Computed values

1. o-HfO$_{2}$ (Pca2$_{1}$, No. 29), Y–H complex (Y$_{\mathrm{Hf}}$–H$_{\mathrm{i}}$), charge +1, spin 1/2, about C1 symmetry, nucleus: Hf with 7 O at 2.09 to 2.25 Å, 2.1 Å from the atom with the most spin: r2SCAN on HSE06 geometries (remark: the electron may be partly the host's own; the isotropic part lacks core polarization) Hf-177 isotropic HFCC -17.6 MHz, axial part (A∥ − A$_{iso}$)/2 of the ¹⁷⁷Hf hyperfine tensor -0.54 MHz